1. ordered Ga0.375Al0.625P0.625As0.375 [Cm], neutral P-site vacancy (V_P) (site 1 of 5), 32-atom cell: hybrid DFT (HSE06) (remark: doubtful) total magnetic moment per cell 0.000 μ_B, maximum local spin moment 0.000 μ_B
2. Cl4 F2 K2 Ru1 [C2/m], Ca incorporated on the K sublattice (Ca_K), 1 in 8: DFT (PBEsol) total magnetic moment per cell 7 μ_B, maximum local spin moment 1.159 μ_B
3. Mg2 S5 Se1 Zn4 [Cm], In incorporated on the Zn sublattice (In_Zn) (site 2 of 4), 1 in 12: hybrid DFT (HSE06) (remark: doubtful) total magnetic moment per cell 1 μ_B
4. Cs2 H6 Li1 Mn1 [P-3m1], O incorporated on the H sublattice (O_H), 16.7% O: DFT (r2SCAN) total magnetic moment per cell 3 μ_B, maximum local spin moment 2.796 μ_B
5. Co1 Mn2 O6, Fe incorporated on the Mn sublattice (Fe_Mn) in a sheet, 1 in 8: r2SCAN+rVV10 total magnetic moment per cell 27 μ_B, maximum local spin moment 2.671 μ_B
6. O1-NiO2, Cd incorporated on the Ni sublattice (Cd_Ni), 11.1% Cd: PBEsol+SOC (remark: doubtful: the moment doesn't fit the electron count, so bands are partly filled on this k-mesh) total magnetic moment per cell 0.627 μ_B, maximum local spin moment 0.078 μ_B, largest magnitude of the atomic orbital moment μL 0.007 μ_B
7. M'-LuTaO4, Na incorporated on the Lu sublattice (Na_Lu), 1 in 4: DFT (PBEsol) total magnetic moment per cell 1.987 μ_B, maximum local spin moment 0.345 μ_B
8. Cl1 I1 [Cm], S incorporated on the Cl sublattice (S_Cl) (2-fold site), 1 in 16: DFT (r2SCAN) total magnetic moment per cell 1 μ_B, maximum local spin moment 0.416 μ_B
9. RbMgSb [P4/nmm], neutral Mg vacancy, 48-atom cell: DFT (PBEsol) (remark: doubtful: the moment doesn't fit the electron count, so bands are partly filled on this k-mesh) total magnetic moment per cell 1 μ_B, maximum local spin moment 0.092 μ_B
10. TaMoSe2Te2 [P3m1], neutral Mo vacancy (next to 3 Se and 3 Te), 36-atom cell: r2SCAN+rVV10 (remark: doubtful) total magnetic moment per cell 4.931 μ_B, maximum local spin moment 0.488 μ_B
11. As1 Cs2 Tl1 [P21/m], Hg incorporated on the Tl sublattice (Hg_Tl), 12.5% Hg: AM05 (remark: doubtful) total magnetic moment per cell 0.000 μ_B, maximum local spin moment 0.000 μ_B
12. ilmenite-type ZnTiO3, Bi incorporated on the Zn sublattice (Bi_Zn), 1 in 8: LDA+U total magnetic moment per cell 1 μ_B, maximum local spin moment 0.259 μ_B
13. Al1 O5 Sr1 V1 [C2/c], neutral O-site vacancy (v_O) (3-fold site), 32-atom cell: DFT (r2SCAN) total magnetic moment per cell 2 μ_B, maximum local spin moment 0.766 μ_B
14. weberite-type MgAg2InF7, Ti incorporated on the In sublattice (Ti_In), 1 in 4: DFT (PBEsol) (remark: doubtful) total magnetic moment per cell 0.222 μ_B, maximum local spin moment 0.159 μ_B
15. Mn2Sn3O8 [C2/m], N substituting for O (next to 3 Sn), 1 in 16: r2SCAN+rVV10 total magnetic moment per cell 19 μ_B, maximum local spin moment 4.241 μ_B
16. akimotoite (MgSiO3) [R-3], Fe substituting for Si, 25% Fe: r2SCAN+rVV10 (remark: doubtful: the run may have ended in a false, metastable or unconverged electronic or spin state) total magnetic moment per cell 4 μ_B, maximum local spin moment 3.356 μ_B
17. As1 Cu1 F5 [C2/c]: HSE06+D3(BJ) total magnetic moment per cell 4 μ_B, maximum local spin moment 0.840 μ_B
18. ordered Sc0.5Al0.5N [P4mm], neutral Al-site vacancy (V_Al) (site 2 of 3), 48-atom cell: BEEF-vdW (remark: doubtful: the moment doesn't fit the electron count, so bands are partly filled on this k-mesh) total magnetic moment per cell 1.327 μ_B, maximum local spin moment 0.294 μ_B
19. Ag1 F8 Ga1 Ni2 [Cmmm], neutral antisite Ga on the Ni sublattice (Ga_Ni), 24-atom cell: DFT (r2SCAN) total magnetic moment per cell 5.087 μ_B, maximum local spin moment 1.685 μ_B
20. Al1 N1 O1 Zn1 [Pca21], C incorporated on the N sublattice (C_N), 1 in 8: DFT (r2SCAN) total magnetic moment per cell 1 μ_B, maximum local spin moment 0.446 μ_B
21. Ba6Ni5O15 [R32], Ag substituting for Ni (site 2 of 3), 1 in 5: AM05 total magnetic moment per cell 5 μ_B, maximum local spin moment 1.734 μ_B
22. Na1 S3 Tl1 [Cm], P incorporated on the S sublattice (P_S) (next to 2 S), 1 in 18: DFT (r2SCAN) total magnetic moment per cell 1 μ_B, maximum local spin moment 0.248 μ_B
23. ordered ZrS1.75Se0.25 [P3m1], Ta incorporated on the Zr sublattice (Ta_Zr) (site 2 of 4), 1 in 12: r2SCAN+D3(BJ) (remark: doubtful: the moment doesn't fit the electron count, so bands are partly filled on this k-mesh) total magnetic moment per cell 0.601 μ_B, maximum local spin moment 0.186 μ_B
24. Bi1 I6 K2 Rb1 [R3], Pb incorporated on the Bi sublattice (Pb_Bi), 1 in 4: r2SCAN+rVV10 total magnetic moment per cell 1 μ_B, maximum local spin moment 0.122 μ_B
25. Ca1 Ni4 O8 [R-3m], P incorporated on the O sublattice (P_O) (site 2 of 2), 12.5% P: LDA+U total magnetic moment per cell 1 μ_B
26. Ta2O5 [Pmmn], Al substituting for Ta, 6.25% Al: DFT (PBEsol) (remark: doubtful: the moment doesn't fit the electron count, so bands are partly filled on this k-mesh) total magnetic moment per cell 1.703 μ_B, maximum local spin moment 0.776 μ_B
27. pyrite-type RuO2, Gd incorporated on the Ru sublattice (Gd_Ru), 1 in 8: hybrid DFT (HSE06) total magnetic moment per cell 3.999 μ_B, maximum local spin moment 6.892 μ_B
28. CaZrFe4Si4 [P4/mmm], neutral Si vacancy (4-fold site), 40-atom cell: HSE12s (remark: doubtful) total magnetic moment per cell 41.5 μ_B
29. Mn1 Mo1 O6 Te1, S incorporated on the O sublattice (S_O) (3-fold site) in a sheet, 1 in 24: DFT (r2SCAN) (remark: not the ground state) total magnetic moment per cell 20 μ_B, maximum local spin moment 4.375 μ_B
30. antiperovskite Ca3SnO [Pm-3m], C incorporated on the O sublattice (C_O), 1 in 8: TM (remark: doubtful: the moment doesn't fit the electron count, so bands are partly filled on this k-mesh) total magnetic moment per cell 1.22 μ_B, maximum local spin moment 0.132 μ_B
31. B4 O7 Pb1 [Pmn21], Ga incorporated on the Pb sublattice (Ga_Pb), 1 in 4: r2SCAN+rVV10 total magnetic moment per cell 1 μ_B, maximum local spin moment 0.267 μ_B
32. As1 In1 S4 [I-4], Ru incorporated on the As sublattice (Ru_As), 1 in 5: DFT (r2SCAN) total magnetic moment per cell 0.999 μ_B, maximum local spin moment 0.498 μ_B